DFT results

tetragonal Br2 Cr1 F1 In1 (P4/mmm), neutral In-on-Cr antisite, simulation box of 30 atoms | DFT-PBEsol | density of states within about 0.4 eV of the Fermi energy: 0.147 states/eV per atom | total spin magnetic moment of the cell: 18.98 μ_B | largest single-site spin moment (m_max): 3.133 μ_B
orthorhombic Au4 In3 Sb1 (Pmm2), Hg incorporated on the Au sublattice (next to 2 Au, 3 In and 4 Sb), 12.5% Hg-doped | DFT-PBEsol (remark: doubtful) | density of states within about 0.4 eV of the Fermi energy: 0.375 states/eV per atom
Ag7AuCuSn2 (Cm) | PET-OMat-S (machine-learned potential) | Hill-averaged shear modulus G_H: 15.73 GPa | Young's modulus E in the Hill approximation: 44.40 GPa | maximum zone-centre vibrational frequency of the computational cell: 141.9 1/cm | ν_VRH: 0.411 | longitudinal acoustic velocity (polycrystalline average): 3.188 km/s | transverse wave speed c_T in a polycrystalline solid: 1.237 km/s
rhombohedral In2 Ni9 Sc1 (R-3m), Nb incorporated on the Sc sublattice, 1 out of 4 | DFT-r2SCAN | a-axis lattice constant: 4.780 Å | c-axis lattice parameter: 23.48 Å | average bond length at the dopant site (20 nearest neighbors): 2.982 Å | change in cell volume per atom: -0.573 %
Mg2Sc2Ag3Zn (P-4m2), Cd substituting for Mg, 25% Cd | MN15-L | density of states within about 0.4 eV of the Fermi energy: 0.547 states/eV per atom
In2Al3N5 (I-4m2), O substituting for N (site 3 of 3), 1 in 25 | DFT-r2SCAN | a-axis lattice constant: 3.253 Å | c-axis lattice parameter: 23.32 Å | average bond length at the dopant site (4 nearest neighbors): 2.081 Å | change in cell volume per atom: 0.434 %
rhombohedral F6 Pd1 Zn1 (R-3) | DFT-HSE06 | calculated largest energy gap near the Fermi level: 3.812 eV | calculated highest occupied to lowest unoccupied eigenvalue gap: 3.812 eV
orthorhombic Ag1 Pt5 Zn6 (Cmmm) | HISS | density of states within about 0.4 eV of the Fermi energy: 0.171 states/eV per atom
hexagonal Cu1 Hf3 Te2 Ti3 (P-62m) | DFT-HSE06 | cell volume per atom: 19 A^3/atom
Fe3Co2Ni3B4 (Cm) | optPBE-vdW | density of states within about 0.4 eV of the Fermi energy: 0.832 states/eV per atom | degree of spin polarisation around E_F: -29.52 % | largest single-site spin moment (m_max): 1.874 μ_B
rhombohedral Cu3 Ir2 (R-3m) | MACE-MPA-0 (machine-learned potential) | min. optical phonon freq. at Γ (imag. as negative): 62.85 1/cm
tetragonal Nb6 Rh1 W1 (I4/mmm), (100) surface, thickness t = 4.6 Å | DFT-r2SCAN | average distance from each atom to its closest neighbor: 2.618 Å | geometric slab thickness excluding atomic radii: 2.278 Å | separation of the closest pair of atoms: 2.596 Å